Calculated properties

When MgCd3SSe3 (R3m) (+2% biaxial strain in the (0001) plane, other dimensions held) is calculated with HSE06, the computed E$_g$^dir is 1.775 eV, the E$_{strain}$ is 7.906 meV/atom and the mean in-plane normal stress in the tension-positive convention is 2.216 GPa.
We ran r2SCAN on AlB4N5 (R3m) (+0.5% biaxial strain in the (0001) plane) and found that its ε$_{zz}$ (z normal to the (0001) plane) is -0.098 %.
Measurements on Ti0.75Mo0.25 (alloy, bcc (β), Im-3m) find a Debye temperature of 320 K (calorimetric, low-temperature specific heat). We ran HSE06 on Ti$_3$Mo (Immm, orthorhombic) and found that its aggregate shear-wave velocity V$_S$ is 3.156 km s⁻¹ and its Debye characteristic temperature from elastic data is 412.7 K.
We ran LDA on ZrCuGa2 (P4/nmm) and found that its cell volume per atom is 16 Å³ per atom.